Computed values

With r2SCAN meta-GGA, we obtain for NaRuAs (P4/nmm, tetragonal) a net spin moment of 0.00 μ_B/atom.
Calculations on PdSn2S2 (R-3) with r²SCAN+rVV10 yield a formation energy from the elements of -0.42 eV/atom.
With r²SCAN+rVV10, we obtain for Sr5Mg10Al2N12 (Amm2, orthorhombic) (nonmagnetic calculation) a formation energy from the elements of -0.95 eV/atom.
With r2SCAN meta-GGA, we obtain for Na2Pd3In (R-3m, rhombohedral) a V/N of 19.2 A^3/atom.
With HSE06 hybrid DFT, we obtain for CaBiO3 (R3, rhombohedral) a calculated Eg^dir of 2.29 eV.
Calculations on CsRe2P2 (I4/mmm, tetragonal) with r²SCAN+rVV10 (remark: the magnetic order is undecided) yield a maximum local magnetic moment of 0.20 μ_B, a Js of 0.06 T, a magnitude of the spin polarisation of the Fermi-level density of states of 6 % and an energy by which FM order is favored over the best competing order of 6 meV per magnetic atom.
Calculations on tin disulfide (SnS2) (I-42d, tetragonal) with r²SCAN+rVV10 yield an electron density-of-states effective mass of 0.33 m0, an electron effective mass in the lightest direction of 0.33 m0, a heaviest principal electron mass of 0.37 m0, an energy separation to the next conduction band at the CBM of 1.11 eV, a density of states effective mass of holes mdh of 1.59 m0 and an effective hole mass mh* along the direction of smallest mass of 1.10 m0.
With r2SCAN meta-GGA, we obtain for SrCdSbH (P4/nmm) a V/N of 23.4 A^3/atom.
With DFT (PBEsol), we obtain for YCr2H6 (Pmma, orthorhombic) a maximum local magnetic moment of 0.53 μ_B, a Js of 0.00 T, a magnitude of the spin polarisation of the Fermi-level density of states of 0.0 % and an energy by which FM order is favored over the best competing order of -31 meV per magnetic atom.
Calculations on Cs3OBr (P6_3/mmc, hexagonal) with r²SCAN+rVV10 yield a V/N of 36.0 A^3/atom.
Calculations on CrB-type nickel monoboride with r²SCAN+rVV10 yield a net spin moment of 0.00 μ_B/atom.
Calculations on CuGe2P3 (Cmc2_1, orthorhombic) with HSE06+D3 yield a calculated energy gap of 0.89 eV. Experimentally, CuGe2P3 (phase not stated) has a band gap of 0.9 eV (298 K).
With r2SCAN meta-GGA, we obtain for Cs2(N3)Cl (P4/mmm, tetragonal) a calculated density of 3.50 g/cm³, an energy above the convex hull of competing phases of 11 meV/atom and a cohesive energy of 3.70 eV/atom.
Calculations on ZrTi3As2 (I4mm) with DFT (PBEsol) yield a calculated density of 6.51 g/cm³ and a Fermi-level density of states of 0.61 per eV per atom.
With r²SCAN, averaged at 300 K, we obtain for alpha-PbO2-type SnO2 (Pbcn) an average hole effective mass of 4.25 m0.
With r2SCAN meta-GGA, we obtain for Sr2Pb3 (P4/mbm, tetragonal) a calculated density of 7.58 g/cm³, an energy above the convex hull of competing phases of 11 meV/atom, a cohesive energy of 3.01 eV/atom and a Fermi-level density of states of 0.50 per eV per atom.
Calculations on CaMnNiGe2 (P4/nmm, tetragonal) with r2SCAN meta-GGA yield a spin polarization P of the electric current (P < 0 for minority spin) of 0.0 %, a lowest plasma frequency ωp along any direction of 2.33 eV, an intraband plasma frequency maximised over crystal directions of 3.70 eV, a resistivity–MFP product of 19.4 10⁻¹⁶ Ω m², a ρλ along the best axis of 15.6 10⁻¹⁶ Ω m² and a ρλ figure of merit along the least favorable axis of 37.0 10⁻¹⁶ Ω m².
Calculations on Ti2MoC3 (P6_3/mmc, hexagonal) with r2SCAN meta-GGA yield a calculated density of 6.24 g/cm³, an energy above the convex hull of competing phases of -16 meV/atom, a cohesive energy of 7.07 eV/atom and a Fermi-level density of states of 0.03 per eV per atom.
Calculations on ThCuTl (P6_3mc, hexagonal) with r2SCAN meta-GGA yield a net spin moment of 0.00 μ_B/atom.
With r²SCAN+rVV10, we obtain for strontium bromide (SrBr2) (Pnma, orthorhombic) a Γ_4ph/Γ_total of heat-carrying phonons at 300 K (r2SCAN, BTE) of 8 % and a largest eigenvalue of κ_lat (r2SCAN, phonon BTE, T = 300 K) of 1.72 W/m·K.
Calculations on Ba2Sr2Ti3GeO12 (R-3m) with r2SCAN meta-GGA yield a high-frequency dielectric constant ε∞ of 5.37, a minimum optical phonon frequency at q = 0 of 35 cm^-1, a highest zone-centre vibrational frequency including the LO shift of 784 cm^-1 and an average frequency of the IR-active modes of 39 cm^-1.
Calculations on Li5H (R-3m, rhombohedral) with r2SCAN meta-GGA yield a calculated density of 0.61 g/cm³, an energy above the convex hull of competing phases of 37 meV/atom, a cohesive energy of 1.82 eV/atom and a Fermi-level density of states of 0.31 per eV per atom.
With HSE06 hybrid DFT, we obtain for NaBeAs (P4/nmm, tetragonal) a calculated Eg^dir of 2.02 eV, a calculated density of 3.43 g/cm³ and an energy above the convex hull of competing phases of 16 meV/atom. As measured, NaBeAs (Ni2In type, P63/mmc) has a density of 3.16 g/cm³ (directly measured density).
Calculations on KFeSe2 (C2/c, monoclinic) with r2SCAN meta-GGA yield a calculated energy gap of 1.09 eV.
With r²SCAN+rVV10, we obtain for lithium tetrafluoroborate (LiBF4) (Cc, monoclinic) a minimum optical phonon frequency at q = 0 of 9 cm^-1 and a highest zone-centre vibrational frequency including the LO shift of 1159 cm^-1.
Calculations on Sn2Sb3Te2 (R-3m, rhombohedral) with r2SCAN meta-GGA yield a calculated density of 6.64 g/cm³, an energy above the convex hull of competing phases of 151 meV/atom, a cohesive energy of 2.67 eV/atom and a Fermi-level density of states of 0.49 per eV per atom.
With r2SCAN meta-GGA, we obtain for Ti3O4F4 (Cmmm, orthorhombic) a calculated density of 3.26 g/cm³, an energy above the convex hull of competing phases of 60 meV/atom and a cohesive energy of 6.07 eV/atom.
With r2SCAN meta-GGA, we obtain for cubic perovskite cesium magnesium chloride a calculated density of 3.34 g/cm³, an energy above the convex hull of competing phases of 25 meV/atom and a cohesive energy of 3.51 eV/atom. In experiments on CsMgCl3 (hexagonal, CsNiCl3 type, P63/mmc), the density is 3.09 g/cm³ (single crystal, X-ray density).
With r²SCAN+rVV10, we obtain for HfSeIBr (Pnma, orthorhombic) a formation energy from the elements of -1.38 eV/atom.
With HSE06 hybrid DFT, we obtain for SrLaCuS3 (Pnma, orthorhombic) a V/N of 22.4 A^3/atom.
With r²SCAN+rVV10, we obtain for Cs2Mg(TeO3)2 (R-3m, rhombohedral) a net spin moment of 0.00 μ_B/atom.
With r²SCAN+rVV10, we obtain for MgAlSbTe (Pmn2_1, orthorhombic) a formation energy from the elements of -0.58 eV/atom.